Calculated properties

According to PBEsol, the (100) face of YMn2Ge2 in I4/mmm (5.8 Å film) has an electronic density of states near the Fermi level (within about 0.2 eV) of 0.831 states/eV per atom, a degree of spin polarisation around EF of -19.84 % and a maximum local spin moment of 2.778 Bohr magnetons.
According to TPSS, CaCuSb in P63/mmc (remark: doubtful: the average over energy may be far from the value at the Fermi level itself, and can even change the other way) has an electronic density of states near the Fermi level (within about 0.4 eV) of 0.208 states/eV per atom.
At the r2SCAN level, the (110) face of Ti3Ru in Fm-3m (6.6 Å film) shows an average nearest-neighbor distance of 2.649 angstrom, a film thickness t from the outermost nuclear positions of 4.865 angstrom and a shortest nearest-neighbor distance of 2.556 angstrom.
At the HISS level, the (010) surface of Rb2CaZn2Se4 in C2/m (8.2 Å film) (remark: doubtful: it includes the strain energy of another functional's geometry) shows an E_surf of 0.51 J/m2.
At the HSE06 level, Sn replacing P (Sn_P) in SrGeP2O8 in C2/m (1 in 8) shows a length of lattice vector a of 8.007 angstrom, a b of 5.190 angstrom, a c-axis lattice parameter of 7.296 angstrom, an average nearest-neighbor distance at the 4-coordinate dopant site of 1.925 angstrom and a relative change in volume per atom of 2.176 %.
At the PET-OMat-S (machine-learned potential) level, a neutral vacancy on the Ir sublattice (V_Ir) in CaYIr2Ga in C2 (35-atom cell, from the pure elements) shows a formation enthalpy of 1.76 eV.
According to HSE06, the (110) face of Nb2Mo2CN3 in P2/m (12.7 Å film) has a work function Φ of 3.62 eV.
At the HSE06 level, Pb replacing Sn (Pb_Sn) (site 3 of 3) in ordered Sn0.25Si0.75 in Pm (1 in 6) shows a substitution energy E_sub of 0.69 eV.
According to HISS+SOC, TaNb2VC2 in P3m1 has a calculated band gap of 0.00 eV.
According to r2SCAN, a neutral vacancy on the Fe sublattice (V_Fe) in MnFe2Rh9 in P4/mmm (48-atom cell) (remark: not the ground state; doubtful) has a net spin magnetization integrated over the cell of 44.47 Bohr magnetons.
According to optB88-vdW, CoTi2Se4 in C2/m has a net magnetic moment μ of 0.06 Bohr magnetons per atom.
At the LDA level, the (110) surface of Sc5As4Se in I4/m (6.0 Å film) (remark: doubtful: it includes the strain energy of another functional's geometry) shows an E_surf of 1.42 J/m2.